When Ge₂MgMnO₆ (#14) is calculated with r²SCAN+U, the number of electrons in occupied 2p states per O atom is 5.1 and the centroid of the occupied O 2p PDOS (E_VBM = 0) is -4.15 eV.

We ran r2SCAN on BLaRh₂Ru (#123) and found that its mean atoms-in-molecules (AIM) basin volume for La is 18.0 Å^3, its mean atoms-in-molecules (AIM) basin volume for Ru is 17.3 Å^3, its mean atoms-in-molecules (AIM) basin volume for Rh is 17.3 Å^3 and its mean atoms-in-molecules (AIM) basin volume for B is 7.3 Å^3.